Simulation summary

| crystal | space group | system | functional | remark | result |
|---|---|---|---|---|---|
| titanium aluminum carbide Ti₂AlC | P6₃/mmc, #194 | substitutional lanthanum impurity at the titanium site | r²SCAN | - | Bader charge of La 1.18 e; magnetic moment of La 0 μB; relaxation volume 16.1 Å³; shortest La-C distance 2.63 Å; shortest La-Al distance 3.01 Å; shortest La-Ti distance 3.21 Å |
| an extra La atom in amorphous W50Si20N30 | - | relaxed from the largest voids, mean over sites | r²SCAN | a learned potential made the glass | Bader charge of La (at rest) 1.59 e; Bader volume of La (at rest) 18.7 Å³; magnetic moment of La (at rest) 0 μB; distance from La to its nearest atom (at rest) 2.40 Å |